First-principles data

compound & space group & case & functional & remark & result \\
\hline
RuIr2Co2 & - & (0001) film, about 10 Å thick (on the ordered crystal's own axes), with Ag for the outermost Ir & LDA & - & density of states N(E) averaged over approximately E$_F$ ± 0.2 eV 1.049 states/eV per atom; spin polarisation in the vicinity of the Fermi level -29.54 %; maximum site-projected spin moment 1.076 μB \\
trigonal Ag$_3$Rh$_2$Mg$_4$ & P$\bar{3}$m1, no. 164 & neutral V$_{Rh}$ defect, 36-atom cell & TM & - & density of states N(E) averaged over approximately E$_F$ ± 0.4 eV 0.338 states/eV per atom \\
trigonal SnLu$_2$Cl$_2$ & P$\bar{3}$m1, no. 164 & nanosheet, 2 layers & r2SCAN & - & E$_{vac}$ − E$_F$ 3.47 eV \\
Sr6S5Se & C2/m & (010) surface, 12.7 Å film & r2SCAN & - & γ$_{surf}$ 0.94 J m⁻² \\
TiMo2S5Se & - & As substituting for S (site 1 of 5) in a sheet, 1 in 15 & HSE06 & doubtful & E$_{vac}$ − E$_F$ 6.16 eV \\
monoclinic ordered GaP$_{0.75}$As$_{0.25}$ & Cc, no. 9 & neutral Ga$_{P}$ defect (site 1 of 3), 32-atom cell & r2SCAN & - & mean radial shift ⟨Δr⟩ of the defect's first neighbours (negative if inward) 0.072 Å; largest host-atom relaxation distance 0.099 Å \\
Sn4Cd2Te5S & Cmmm & - & PBEsol & - & density of states N(E) averaged over approximately E$_F$ ± 0.4 eV 0.213 states/eV per atom \\
rhombohedral ordered Hf$_{0.5}$Ti$_{0.5}$N & R$\bar{3}$m, no. 166 & neutral Ti$_{Hf}$ defect, 28-atom cell, from the pure elements & MACE-MPA-0 (machine-learned potential) & - & defect formation enthalpy ΔH$_f$ 0.09 eV \\
Rh2AgSn4 & R-3m & (10-11) surface, 10.9 Å film & r2SCAN & - & density of states N(E) averaged over approximately E$_F$ ± 0.2 eV 0.611 states/eV per atom \\
triclinic K$_2$H$_2$SSe & P$\bar{1}$, no. 2 & - & PBEsol & - & calculated E$_g$ 2.86 eV \\
tetragonal AuPt$_{12}$Sb$_3$ & P4/mmm, no. 123 & - & r2SCAN & - & density of states N(E) averaged over approximately E$_F$ ± 0.4 eV 0.497 states/eV per atom \\
zircon-type scandium orthovanadate & I4$_1$/amd, no. 141 & (110)-oriented surface, 12.0 Å film & r²SCAN+D3(BJ)-ATM & - & electron affinity 5.14 eV \\